Formula & Space group & Case & Method & Remark & Result \\
\hline
FeB-type titanium monosilicide & Pnma & +1.5% strain applied along the [010] axis & MACE-MPA-0 (machine-learned potential) & - & energy difference ΔE with respect to the unstrained lattice 1.879 meV/atom; applied uniaxial stress (σ > 0 for tension) 2.737 GPa \\
ice VIII (water) & I41/amd & shear strain of +5.4% between the [110] and [001] directions & SevenNet-0+D3(BJ) (machine-learned potential) & - & energy difference ΔE with respect to the unstrained lattice 0.587 meV/atom; shear stress σ_s 0.615 GPa \\
Al3NSb2 & P3m1 & (0001)-plane biaxial strain: -2.4% & r2SCAN+rVV10 & doubtful: it includes the strain energy of another functional's geometry & energy difference ΔE with respect to the unstrained lattice 5.228 meV/atom \\
TiCdPAs & R3m & (0001)-plane biaxial strain: +2% & PBEsol & - & energy difference ΔE with respect to the unstrained lattice 5.039 meV/atom; ⟨σ_∥⟩ (tension positive) 1.812 GPa \\
ordered In0.5Al0.25Ga0.25N & P3m1 & +1.6% strain applied along the [11-20] axis & GFN1-xTB (tight binding) & - & energy difference ΔE with respect to the unstrained lattice 0.981 meV/atom; applied uniaxial stress (σ > 0 for tension) 1.571 GPa \\
NbTiO4 & Cmmm & (100)-plane biaxial strain: -2% & PET-OMAD-S (machine-learned potential) & - & energy difference ΔE with respect to the unstrained lattice 16.12 meV/atom; ⟨σ_∥⟩ (tension positive) -12.39 GPa \\
ilmenite-type manganese metastannate & - & +0.75% strain applied along the [1-100] axis & PET-OMat-S (machine-learned potential) & - & energy difference ΔE with respect to the unstrained lattice 0.353 meV/atom; applied uniaxial stress (σ > 0 for tension) 1.259 GPa \\
ordered WSe1.5S0.5 & - & freestanding sheet, uniaxial Δa/a_0 = +3%, with a the shortest lattice vector & Stillinger-Weber (force field) & - & energy difference ΔE with respect to the unstrained lattice 10.14 meV/atom; σ_2D (uniaxial, tensile positive) 3.493 N/m \\